W (space group Im-3m), randomly placed Ni atoms on W sites, 3.0 per 100 lattice sites; PBEsol; typical Ni–Ni nearest-neighbor distance 5.32 Å; typical dNN(Ni→W) 2.69 Å; typical W–W nearest-neighbor distance 2.70 Å